Computed values

hybrid DFT (HSE06) gives the F(O)–Zn(Al) center in corundum (Al2O3) (charge +1, spin 1/2, about C1 symmetry, nucleus: F with 2 Al at 1.89 to 1.96 Å, part of the defect, 2.72 Å from the atom with the most spin) (remark: in a test radical the isotropic part was over 25% off the all-electron value) a ¹⁹F principal hyperfine coupling constant (smallest in magnitude) of -10.2 MHz, a ¹⁹F hyperfine A-tensor eigenvalue with the second-largest absolute value of -15.8 MHz, a ¹⁹F hyperfine A-tensor eigenvalue with the largest absolute value of -17.1 MHz and a core-polarization contribution to the isotropic ¹⁹F hyperfine constant of 0.94 MHz.